Relaxed structures from a DFT study of Li on Ga's site at the threading mixed (a+c) dislocation in GaN (P63mc)

They can include metastable forms and reference structures, such as a clean host or a free molecule. Learned potentials proposed many of the starting structures, and made any amorphous part.

The defect in the dipole's cell (Ga335LiN336, charge -2), relaxed in r2SCAN:
672
Lattice="19.2073 -19.3712 2.4399 18.9034 19.3712 -3.2153 0 0 10.3674" pbc="T T T"
N 16.972 11.979 -1.858
N 21.716 9.215 -1.771
N 20.182 11.985 -1.751
N 23.346 11.994 -1.786
N 15.608 14.823 -1.807
Ga 13.678 10.202 -1.572
N 18.777 14.777 -1.644
N 21.947 14.764 -1.627
Ga 28.05 7.439 -1.497
Ga 26.456 10.158 -1.364
N 20.65 17.543 -1.42
N 17.48 17.588 -1.42
Ga 16.898 10.128 -1.276
Ga 15.359 13.01 -1.319
Ga 24.917 7.422 -1.196
Ga 23.303 10.159 -1.174
Ga 24.943 12.914 -1.178
Ga 26.625 4.711 -1.123
Ga 18.55 7.355 -1.141
Ga 21.76 7.39 -1.083
Ga 20.117 10.138 -1.146
Ga 18.575 12.912 -1.127
Ga 21.779 12.91 -1.083
Ga 17.15 15.694 -1.006
Ga 20.335 4.616 -0.914
Ga 23.512 4.647 -0.939
Ga 20.375 15.676 -0.929
Ga 28.589 2.071 -0.801
Ga 25.452 1.911 -0.703
Ga 19.087 18.452 -0.702
Ga 35.329 0.956 -0.604
Ga 32.195 1.24 -0.616
Ga 19.136 1.828 -0.627
Ga 22.296 1.867 -0.638
Ga 30.311 -0.55 -0.502
Ga 27.342 -0.813 -0.365
Ga 24.205 -0.889 -0.339
N 7.083 4.641 -0.281
N 32.565 4.768 -0.35
Ga 12.85 0.541 -0.127
Ga 34.169 3.768 -0.101
N 10.357 4.577 -0.115
N 8.863 7.397 -0.072
Ga 9.884 0.842 0.033
Ga 6.736 0.913 0.043
Ga 3.571 0.919 0.058
N 10.529 10.215 0.078
Ga 29.373 -3.579 0.151
N 12.122 7.326 0.212
Ga 16.786 -3.799 0.319
Ga 5.447 3.696 0.265
Ga 8.658 3.668 0.33
N 29.589 4.765 0.289
N 13.723 4.409 0.406
Ga 7.214 6.473 0.449
N 27.995 7.456 0.443
N 13.733 10.179 0.403
Ga 11.929 3.582 0.557
Ga 10.432 6.422 0.632
N 15.332 7.285 0.587
N 26.415 10.177 0.581
Ga 31.242 -6.23 0.664
N 12.204 -4.775 0.733
N 16.927 10.123 0.692
N 15.403 12.982 0.66
Ga 15.398 -6.59 0.841
Ga 31.215 3.98 0.752
N 26.601 4.687 0.819
N 18.569 7.331 0.822
N 24.898 7.416 0.75
Ga 12.088 9.222 0.848
N 20.123 10.135 0.812
N 23.286 10.165 0.777
N 18.591 12.921 0.837
N 24.905 12.943 0.771
N 10.646 -7.441 0.893
N 17.126 4.507 0.925
Ga 29.622 6.573 0.897
N 21.763 7.376 0.871
N 21.764 12.929 0.872
N 20.36 4.583 1.046
N 23.522 4.625 1.013
Ga 13.676 6.3 1.014
Ga 13.727 12.062 1.045
N 17.195 15.745 0.973
N 20.359 15.711 1.029
Ga 13.846 -9.276 1.084
N 33.539 -1.534 1.055
Ga 28.026 9.26 1.069
N 7.556 -7.391 1.244
Ga 13.845 -4.064 1.194
N 28.632 2.001 1.151
Ga 15.281 9.185 1.182
Ga 12.278 -6.588 1.343
N 9.232 -4.669 1.274
N 32.185 1.436 1.305
N 19.16 1.783 1.332
N 22.321 1.836 1.319
N 25.478 1.881 1.255
Ga 26.51 6.527 1.32
Ga 24.883 9.246 1.347
N 19.068 18.504 1.255
Li 33.33 -3.44 1.385
N 30.303 -0.531 1.426
N 35.371 1.073 1.352
N 16.005 1.64 1.35
Ga 28.208 3.83 1.411
Ga 16.952 6.407 1.401
Ga 18.512 9.205 1.405
Ga 16.942 11.995 1.351
Ga 23.345 11.992 1.447
Ga 15.508 14.836 1.419
Ga 10.696 -9.247 1.51
N 6.172 -4.609 1.503
Ga 20.19 6.454 1.548
Ga 23.374 6.48 1.521
Ga 21.719 9.227 1.458
Ga 20.162 11.982 1.473
N 11.204 -1.988 1.567
N 24.222 -0.92 1.616
N 27.345 -0.833 1.583
Ga 15.598 3.517 1.581
Ga 21.918 14.749 1.602
Ga 18.729 14.756 1.571
N 8.065 -1.851 1.688
N 14.759 -1.367 1.705
N 17.894 -1.056 1.721
N 21.067 -0.963 1.654
Ga 18.807 3.657 1.741
Ga 25.14 3.735 1.68
Ga 9.168 -6.508 1.788
N 4.909 -1.831 1.767
Ga 35.145 -0.834 1.766
N 12.831 0.569 1.803
Ga 21.997 3.7 1.766
N 34.145 3.882 1.836
Ga 17.443 17.545 1.795
Ga 20.613 17.517 1.807
Ga 10.834 -3.825 1.856
N 23.001 -3.711 1.928
N 26.179 -3.67 1.948
Ga 32.133 -0.615 1.886
N 19.858 -3.749 2.015
N 3.603 0.946 2.013
N 6.763 0.94 1.997
N 9.899 0.881 1.984
Ga 23.962 0.951 2.035
Ga 27.139 1.036 1.974
Ga 30.329 1.405 2.016
N 23.073 -14.724 2.127
N 24.805 -6.463 2.15
Ga 7.773 -3.71 2.14
N 29.366 -3.507 2.062
Ga 17.665 0.834 2.101
Ga 20.8 0.913 2.072
Ga 33.834 2.02 2.136
N 19.903 -14.721 2.202
N 24.829 -11.97 2.247
N 21.614 -6.489 2.182
Ga 14.653 0.58 2.248
N 5.474 3.72 2.223
N 21.631 -11.981 2.273
N 23.266 -9.228 2.254
N 26.485 -9.2 2.302
N 28.051 -6.397 2.28
N 16.764 -3.883 2.256
Ga 4.641 -3.691 2.261
Ga 25.872 -1.791 2.349
Ga 29.027 -1.668 2.31
N 8.688 3.699 2.293
N 16.784 -14.659 2.401
N 18.475 -11.97 2.443
N 20.091 -9.249 2.362
N 18.469 -6.539 2.374
Ga 19.548 -1.882 2.435
Ga 22.707 -1.839 2.37
Ga 12.877 -1.396 2.407
Ga 9.708 -1.003 2.388
N 7.233 6.486 2.408
Ga 19.607 -18.453 2.538
Ga 16.387 -2.035 2.533
Ga 3.353 -0.922 2.496
Ga 6.525 -0.93 2.456
N 11.96 3.596 2.513
N 16.936 -9.259 2.629
Ga 24.643 -4.584 2.643
N 31.074 3.8 2.584
N 10.466 6.431 2.599
Ga 21.478 -15.686 2.732
N 31.379 -6.27 2.668
Ga 21.477 -4.624 2.68
Ga 27.9 -4.482 2.736
Ga 11.563 1.704 2.714
Ga 2.046 1.847 2.741
Ga 8.387 1.82 2.726
Ga 5.215 1.851 2.715
N 15.334 -11.942 2.771
Ga 23.236 -7.372 2.831
N 15.339 -6.563 2.779
N 29.545 6.546 2.836
N 12.124 9.198 2.822
Ga 18.337 -15.684 2.852
Ga 20.063 -12.923 2.949
Ga 23.225 -12.908 2.853
Ga 21.697 -10.155 2.937
Ga 24.878 -10.123 2.901
Ga 20.086 -7.413 2.95
Ga 26.448 -7.321 2.871
Ga 18.382 -4.685 2.858
Ga 7.101 4.615 2.94
Ga 32.679 4.7 2.898
Ga 28.092 -10.1 3.019
N 13.788 -9.244 3.024
N 13.727 -3.782 3.011
N 13.739 6.3 2.992
N 27.972 9.243 3.011
N 13.741 12.061 3.018
Ga 18.552 -10.168 3.126
Ga 29.699 -7.237 3.098
Ga 10.362 4.538 3.097
Ga 8.851 7.383 3.143
Ga 16.938 -12.894 3.194
N 12.208 -11.902 3.217
Ga 16.968 -7.445 3.241
N 15.316 9.172 3.155
N 12.216 -6.531 3.283
Ga 15.317 -4.725 3.335
N 28.099 3.747 3.35
N 26.449 6.488 3.265
N 24.856 9.232 3.294
Ga 10.489 10.198 3.285
N 16.975 11.993 3.319
Ga 31.627 -4.455 3.417
N 33.24 -3.457 3.359
N 16.982 6.381 3.368
Ga 12.083 7.31 3.421
N 18.533 9.194 3.366
N 21.716 9.215 3.412
N 20.183 11.985 3.432
N 23.346 11.994 3.398
N 15.55 14.839 3.409
Ga 15.413 -10.153 3.461
N 10.641 -9.212 3.451
N 15.541 3.522 3.521
Ga 29.703 4.748 3.532
N 20.183 6.427 3.506
N 23.339 6.449 3.472
N 18.764 14.77 3.536
Ga 13.829 -12.827 3.615
N 25.069 3.682 3.627
Ga 13.765 4.429 3.643
Ga 13.687 10.179 3.62
N 21.942 14.763 3.557
Ga 13.841 -7.452 3.68
N 9.111 -6.467 3.731
N 35.138 -0.786 3.727
N 18.766 3.623 3.7
N 21.945 3.657 3.72
Ga 28.046 7.445 3.686
N 10.74 -3.742 3.791
N 32.102 -0.553 3.827
Ga 15.3 7.302 3.798
Ga 26.454 10.16 3.82
N 20.646 17.54 3.764
N 17.474 17.581 3.758
Ga 12.268 -10.12 3.883
N 27.076 0.977 3.935
Ga 16.901 10.128 3.909
Ga 15.359 12.957 3.877
Ga 12.353 -4.732 3.979
N 20.745 0.863 4.026
N 23.897 0.898 3.991
N 30.279 1.344 3.957
Ga 18.55 7.356 4.043
Ga 24.917 7.422 3.988
Ga 20.119 10.137 4.04
Ga 23.303 10.159 4.01
Ga 24.943 12.914 4.006
Ga 10.711 -7.424 4.137
N 7.711 -3.661 4.086
N 17.616 0.791 4.051
N 33.843 2.099 4.089
Ga 17.084 4.562 4.138
Ga 26.624 4.712 4.061
Ga 21.76 7.39 4.101
Ga 18.582 12.906 4.065
Ga 21.78 12.909 4.102
N 4.599 -3.652 4.213
Ga 33.488 -1.733 4.237
N 14.617 0.55 4.181
Ga 23.512 4.647 4.245
Ga 17.189 15.704 4.21
N 22.654 -1.89 4.324
N 25.822 -1.846 4.306
N 28.973 -1.758 4.279
N 12.825 -1.325 4.342
N 9.653 -0.953 4.348
Ga 20.336 4.616 4.27
Ga 20.374 15.674 4.258
N 19.496 -1.937 4.389
N 6.475 -0.884 4.412
Ga 28.59 2.08 4.384
N 19.64 -18.411 4.494
Ga 7.582 -7.393 4.484
Ga 9.26 -4.695 4.518
N 16.385 -2.113 4.484
N 3.315 -0.879 4.451
Ga 22.299 1.866 4.546
Ga 25.457 1.909 4.482
Ga 19.089 18.452 4.485
N 21.427 -4.664 4.632
N 24.617 -4.623 4.602
Ga 35.341 0.975 4.57
Ga 32.203 1.258 4.572
Ga 15.985 1.719 4.572
Ga 19.138 1.827 4.557
N 21.501 -15.658 4.685
Ga 6.162 -4.625 4.738
N 27.887 -4.557 4.711
Ga 30.33 -0.535 4.677
N 11.502 1.784 4.672
N 2.008 1.892 4.696
N 5.177 1.891 4.67
N 8.351 1.866 4.683
N 18.354 -15.628 4.8
N 23.234 -12.891 4.807
N 23.209 -7.389 4.786
N 26.436 -7.348 4.835
N 18.305 -4.741 4.802
Ga 11.152 -2.074 4.8
Ga 24.217 -0.891 4.845
Ga 27.364 -0.818 4.821
N 32.578 4.791 4.838
N 20.06 -12.898 4.899
N 21.681 -10.151 4.888
N 24.877 -10.125 4.859
N 20.04 -7.431 4.897
Ga 8.032 -1.885 4.915
Ga 14.733 -1.282 4.942
Ga 17.879 -0.993 4.943
Ga 21.054 -0.925 4.881
N 7.083 4.639 4.902
N 28.105 -10.118 4.984
Ga 4.876 -1.854 4.995
N 16.915 -12.857 5.135
N 18.518 -10.161 5.07
N 29.709 -7.303 5.068
Ga 12.85 0.54 5.057
Ga 34.173 3.778 5.083
N 10.357 4.575 5.068
N 8.86 7.389 5.11
N 16.9 -7.47 5.184
Ga 19.855 -3.709 5.248
Ga 23 -3.678 5.156
Ga 26.202 -3.637 5.168
Ga 9.885 0.842 5.216
Ga 3.573 0.919 5.241
Ga 6.737 0.912 5.226
Ga 18.096 -17.495 5.259
N 15.2 -4.814 5.272
N 31.283 -4.432 5.298
N 10.518 10.19 5.255
Ga 19.958 -14.754 5.436
Ga 23.108 -14.752 5.356
N 15.362 -10.156 5.401
Ga 21.621 -6.462 5.413
Ga 24.798 -6.432 5.375
Ga 29.479 -3.576 5.351
Ga 5.447 3.695 5.449
N 12.121 7.32 5.395
Ga 21.663 -11.991 5.506
Ga 24.84 -11.976 5.473
Ga 23.276 -9.215 5.483
Ga 26.474 -9.189 5.524
Ga 28.023 -6.38 5.5
Ga 16.789 -3.798 5.503
Ga 8.658 3.666 5.514
N 29.561 4.792 5.469
Ga 16.86 -14.709 5.641
N 13.771 -12.828 5.555
Ga 20.121 -9.239 5.598
N 13.767 -7.481 5.621
Ga 18.495 -6.51 5.614
N 13.725 4.407 5.59
Ga 7.212 6.469 5.632
N 27.987 7.466 5.627
N 13.727 10.174 5.593
Ga 18.53 -11.988 5.681
Ga 11.929 3.581 5.74
N 12.206 -10.136 5.823
Ga 10.43 6.418 5.816
N 15.332 7.284 5.771
N 26.412 10.181 5.765
N 15.383 12.964 5.836
Ga 16.988 -9.267 5.87
Ga 31.276 -6.316 5.874
N 12.205 -4.774 5.917
Ga 31.199 4.059 5.914
N 24.896 7.417 5.934
N 16.924 10.123 5.873
Ga 15.407 -11.97 6.01
Ga 15.399 -6.589 6.024
N 26.598 4.687 6.003
N 18.568 7.331 6.006
Ga 12.084 9.214 6.035
N 20.121 10.137 5.997
N 23.284 10.166 5.961
N 18.581 12.922 6.025
N 24.903 12.945 5.955
N 10.646 -7.439 6.077
N 17.126 4.506 6.109
Ga 29.613 6.593 6.086
N 21.762 7.376 6.055
N 21.76 12.929 6.056
N 33.508 -1.633 6.212
N 20.36 4.583 6.23
N 23.522 4.624 6.197
Ga 13.676 6.298 6.198
Ga 13.696 12.07 6.243
N 17.162 15.744 6.154
N 20.345 15.709 6.212
Ga 13.846 -9.273 6.267
N 28.639 2.002 6.336
Ga 28.022 9.267 6.255
N 7.556 -7.389 6.427
Ga 13.847 -4.063 6.377
N 25.484 1.876 6.44
Ga 15.278 9.186 6.367
N 19.057 18.5 6.438
Ga 12.275 -11.937 6.459
Ga 12.278 -6.587 6.527
N 9.231 -4.669 6.458
Ga 33.227 -3.515 6.487
N 35.363 1.038 6.531
N 32.227 1.343 6.514
N 16.006 1.64 6.534
N 19.161 1.783 6.516
N 22.324 1.836 6.503
Ga 26.507 6.528 6.504
Ga 24.882 9.247 6.531
Ga 16.929 11.994 6.547
N 30.306 -0.55 6.606
Ga 28.204 3.83 6.599
Ga 16.952 6.407 6.585
Ga 18.509 9.206 6.589
Ga 21.717 9.228 6.643
Ga 23.342 11.993 6.632
Ga 10.695 -9.244 6.693
N 6.171 -4.609 6.687
Ga 20.19 6.454 6.732
Ga 23.373 6.48 6.705
Ga 20.157 11.984 6.66
Ga 15.459 14.811 6.655
N 11.204 -1.988 6.75
N 21.07 -0.963 6.838
N 24.229 -0.922 6.799
N 27.36 -0.851 6.769
Ga 15.597 3.517 6.764
Ga 21.91 14.75 6.787
Ga 18.707 14.758 6.768
N 8.065 -1.851 6.872
N 14.76 -1.366 6.888
N 17.896 -1.055 6.905
Ga 18.807 3.656 6.925
Ga 21.997 3.7 6.95
Ga 25.139 3.732 6.864
Ga 9.167 -6.507 6.971
Ga 10.834 -3.825 7.04
N 4.907 -1.831 6.95
Ga 35.152 -0.853 6.962
N 12.832 0.569 6.987
N 34.147 3.865 7.019
Ga 17.43 17.539 6.992
Ga 20.607 17.516 6.991
N 23.012 -3.71 7.111
N 26.207 -3.674 7.126
Ga 32.126 -0.605 7.091
N 18.058 -17.444 7.214
N 19.862 -3.748 7.199
N 3.601 0.944 7.197
N 6.763 0.939 7.181
N 9.899 0.881 7.168
Ga 23.964 0.95 7.218
Ga 27.148 1.027 7.157
Ga 30.342 1.416 7.197
N 23.074 -14.724 7.31
N 24.807 -6.463 7.333
Ga 7.772 -3.71 7.324
N 29.462 -3.565 7.295
Ga 17.665 0.834 7.285
Ga 20.801 0.913 7.256
Ga 33.845 2.006 7.326
N 19.907 -14.717 7.386
N 24.828 -11.971 7.431
N 23.266 -9.227 7.437
N 21.616 -6.488 7.365
N 16.766 -3.882 7.439
Ga 4.639 -3.691 7.446
Ga 14.653 0.58 7.432
N 5.472 3.718 7.407
N 21.632 -11.98 7.457
N 20.092 -9.247 7.545
N 26.482 -9.205 7.485
N 28.05 -6.415 7.463
Ga 25.874 -1.794 7.534
Ga 29.039 -1.682 7.501
N 8.688 3.698 7.476
N 16.788 -14.653 7.586
N 18.477 -11.967 7.627
N 18.471 -6.538 7.558
Ga 19.549 -1.882 7.618
Ga 22.71 -1.839 7.553
Ga 12.877 -1.396 7.59
Ga 9.707 -1.003 7.572
Ga 6.525 -0.931 7.64
N 7.23 6.482 7.592
Ga 19.612 -18.45 7.72
Ga 16.388 -2.035 7.717
Ga 3.352 -0.923 7.681
N 11.959 3.596 7.697
N 31.075 3.771 7.731
N 16.939 -9.255 7.812
N 31.342 -6.35 7.822
Ga 24.652 -4.585 7.825
N 10.465 6.43 7.783
Ga 21.479 -15.685 7.915
Ga 21.482 -4.622 7.863
Ga 27.898 -4.503 7.925
Ga 11.563 1.703 7.897
Ga 2.045 1.845 7.926
Ga 5.214 1.85 7.899
Ga 8.387 1.819 7.91
Ga 18.342 -15.677 8.036
Ga 23.225 -12.908 8.037
N 15.339 -11.933 7.953
Ga 23.236 -7.371 8.016
N 15.34 -6.561 7.963
Ga 18.384 -4.683 8.041
N 29.549 6.534 8.024
N 12.118 9.198 8.008
Ga 20.065 -12.92 8.134
Ga 21.698 -10.154 8.121
Ga 24.875 -10.125 8.085
Ga 20.088 -7.411 8.133
Ga 26.443 -7.327 8.059
Ga 7.1 4.613 8.124
Ga 32.679 4.679 8.08
Ga 28.085 -10.114 8.204
N 13.789 -9.241 8.208
N 13.728 -3.781 8.194
N 13.737 6.3 8.176
N 27.974 9.239 8.196
N 13.709 12.09 8.214
Ga 18.554 -10.165 8.31
Ga 29.682 -7.279 8.299
Ga 10.361 4.537 8.281
Ga 8.849 7.38 8.328
N 15.308 9.178 8.339
Ga 16.941 -12.889 8.377
N 12.207 -11.897 8.401
Ga 16.969 -7.442 8.425
N 33.107 -3.558 8.418
N 26.45 6.487 8.448
N 12.216 -6.529 8.466
Ga 15.318 -4.724 8.518
Ga 31.3 -4.456 8.452
N 28.102 3.744 8.536
N 24.856 9.231 8.478
Ga 10.481 10.195 8.471
Ga 15.416 -10.146 8.645
N 10.64 -9.209 8.635
N 16.979 6.383 8.552
Ga 12.083 7.313 8.604
N 18.533 9.19 8.551
N 15.539 3.522 8.705
Ga 29.715 4.73 8.72
N 20.183 6.426 8.69
N 23.34 6.449 8.656
Ga 13.836 -12.807 8.803
N 25.068 3.683 8.81
Ga 13.764 4.43 8.827
Ga 13.841 -7.449 8.864
N 9.11 -6.465 8.915
N 35.105 -0.821 8.905
N 18.765 3.624 8.884
N 21.944 3.657 8.904
N 10.74 -3.741 8.975
N 32.084 -0.594 9.019
Ga 15.296 7.307 8.98
Ga 12.268 -10.114 9.067
N 27.067 0.978 9.115
N 30.274 1.329 9.131
Ga 12.353 -4.731 9.163
N 17.614 0.791 9.235
N 20.742 0.863 9.209
N 23.892 0.899 9.174
Ga 10.711 -7.422 9.321
N 7.709 -3.661 9.27
N 33.84 2.082 9.271
Ga 17.083 4.563 9.321
N 4.594 -3.652 9.397
N 28.937 -1.753 9.449
N 14.616 0.551 9.365
N 22.644 -1.89 9.507
N 25.802 -1.846 9.488
Ga 33.453 -1.763 9.525
N 12.824 -1.325 9.526
N 9.651 -0.952 9.532
N 19.491 -1.937 9.572
N 3.31 -0.879 9.635
N 6.472 -0.883 9.596
N 19.638 -18.416 9.677
Ga 7.58 -7.39 9.668
Ga 9.259 -4.694 9.701
N 16.383 -2.114 9.667
N 21.415 -4.667 9.814
N 24.585 -4.627 9.78
Ga 15.983 1.72 9.755
N 21.499 -15.66 9.869
Ga 6.159 -4.624 9.922
N 27.791 -4.568 9.874
N 11.501 1.784 9.855
N 2.004 1.891 9.879
N 5.175 1.892 9.854
N 8.35 1.867 9.867
N 18.349 -15.64 9.985
N 23.232 -12.894 9.991
N 24.872 -10.129 10.043
N 23.202 -7.393 9.97
N 26.422 -7.356 10.021
N 18.3 -4.743 9.985
Ga 11.151 -2.073 9.984
N 20.057 -12.902 10.083
N 21.678 -10.154 10.072
N 20.036 -7.433 10.081
Ga 8.03 -1.884 10.099
Ga 14.731 -1.283 10.125
Ga 17.876 -0.993 10.126
Ga 21.048 -0.924 10.065
N 28.097 -10.128 10.169
Ga 4.873 -1.853 10.179
N 16.912 -12.863 10.318
N 18.516 -10.164 10.254
N 29.678 -7.33 10.264
N 30.998 -4.5 10.278
Ga 22.983 -3.678 10.34
Ga 18.093 -17.509 10.443
N 16.898 -7.473 10.368
Ga 19.848 -3.709 10.432
Ga 26.158 -3.639 10.356
Ga 23.106 -14.754 10.54
N 15.197 -4.815 10.456
Ga 19.955 -14.759 10.62
N 15.36 -10.161 10.586
Ga 21.616 -6.463 10.597
Ga 24.79 -6.433 10.558
N 13.77 -12.842 10.741
Ga 21.661 -11.993 10.69
Ga 24.838 -11.979 10.657
Ga 23.273 -9.217 10.667
Ga 26.471 -9.193 10.707
Ga 28.01 -6.376 10.677
Ga 16.859 -14.715 10.826
Ga 20.119 -9.241 10.782
N 13.766 -7.483 10.804
Ga 18.492 -6.511 10.799
Ga 18.527 -11.992 10.866
N 12.206 -10.141 11.007
Ga 16.986 -9.27 11.054
Ga 15.405 -11.977 11.197
Ga 12.277 -11.942 11.645
N 18.047 -17.457 12.396
